DFT results

DFT (r2SCAN) predicts that Ba1 Na1 O6 Zr2 (P4/mmm) has a mass density of 4.992 g/cc, a mean nearest-neighbour distance of 2.259 angstrom, an a-axis length of 5.905 angstrom, a unit-cell edge length c of 4.186 angstrom and an average nearest-neighbor distance at the 6-coordinate Zr site of 2.090 angstrom.
DFT (r2SCAN) predicts that Al1 Cu1 Rh2 (Fm-3m) has a mass density of 9.495 g/cc, a mean nearest-neighbour distance of 2.563 angstrom, an a-axis length of 5.918 angstrom and an average nearest-neighbor distance at the 8-coordinate Al site of 2.563 angstrom.
DFT (r2SCAN) predicts that Fe4 Pd1 Ti1 (F-43m) (remark: doubtful) has a mass density of 7.940 g/cc, a mean nearest-neighbour distance of 2.541 angstrom, an a-axis length of 6.811 angstrom and an average nearest-neighbor distance at the 16-coordinate Ti site of 2.854 angstrom.
DFT (r2SCAN) predicts that zinc-blende MgSe (F-43m) (-1.2% biaxial strain in the (001) plane) has a mass density of 3.302 g/cc, a mean nearest-neighbour distance of 2.565 angstrom, a shortest Se–neighbor distance in the first coordination shell of 2.565 angstrom, a longest Se bond length in the first coordination shell of 2.565 angstrom and a strain along the (001) plane normal of 1.601 %. Experiment gives unstrained MgSe (phase not stated) a density of 4.21 g/cm³.
DFT (r2SCAN) gives C4 La4 O3 S1 (Cm) a mass density of 4.922 g/cc, a mean nearest-neighbour distance of 2.016 angstrom, an a-axis length of 16.00 angstrom, a lattice parameter b of 4.059 angstrom, a unit-cell edge length c of 7.865 angstrom and a ∠(a, c) of the conventional cell of 115.4 deg.
DFT (r2SCAN) predicts that As1 Au1 Mg2 (Fm-3m) has a mass density of 7.200 g/cc, a mean nearest-neighbour distance of 2.885 angstrom, an a-axis length of 6.662 angstrom and an average nearest-neighbor distance at the 8-coordinate Mg site of 2.885 angstrom.
DFT (PBEsol) predicts that Se4 Ta1 Te2 Zr2 (C2/m) has a mass density of 6.790 g/cc, a mean nearest-neighbour distance of 2.664 angstrom, an a-axis length of 14.24 angstrom, a lattice parameter b of 3.655 angstrom, a unit-cell edge length c of 9.378 angstrom and a ∠(a, c) of the conventional cell of 110.6 deg.
DFT (r2SCAN) gives Ga1 P3 (R-3m) a mass density of 3.786 g/cc, a mean nearest-neighbour distance of 2.259 angstrom, an a-axis length of 7.134 angstrom, a unit-cell edge length c of 9.711 angstrom and an average nearest-neighbor distance at the 6-coordinate Ga site of 2.672 angstrom.
DFT (r2SCAN) predicts that YNi2In (P63/mmc) has a mass density of 7.568 g/cc, a mean nearest-neighbour distance of 2.663 angstrom, an a-axis length of 4.366 angstrom, a unit-cell edge length c of 8.537 angstrom and an average nearest-neighbor distance at the 6-coordinate In site of 2.611 angstrom.
DFT (r2SCAN) predicts that Au1 Ca1 Pd1 (Imma) has a mass density of 9.564 g/cc, a mean nearest-neighbour distance of 2.911 angstrom, an a-axis length of 5.532 angstrom, a lattice parameter b of 5.549 angstrom, a unit-cell edge length c of 7.772 angstrom and an average nearest-neighbor distance at the 6-coordinate Au site of 2.761 angstrom.
hybrid DFT (HSE06) predicts that As3 Cs4 P1 Zn4 (Imm2) has a mass density of 4.738 g/cc, a mean nearest-neighbour distance of 2.888 angstrom, an a-axis length of 4.243 angstrom, a lattice parameter b of 23.56 angstrom, a unit-cell edge length c of 7.354 angstrom and an average distance between P and its 3 nearest neighbours of 2.409 angstrom.
DFT (r2SCAN) predicts that C1 Mg1 Y1 Zr2 (P4/mmm) has a mass density of 4.856 g/cc, a mean nearest-neighbour distance of 2.535 angstrom, an a-axis length of 4.630 angstrom, a unit-cell edge length c of 4.908 angstrom and an average nearest-neighbor distance at the 2-coordinate Y site of 2.454 angstrom.